V₂CS (No. 194)
functional: PBEsol
lattice constant a: 3.074 Å
lattice constant c: 10.66 Å

Cd₄GeSiO₈ (No. 10), Geᵢ×, calculated in a cell of 28 atoms
functional: HSE06
calculated widest gap near the Fermi level: 1.469 eV
calculated gap between filled and empty levels: 0.508 eV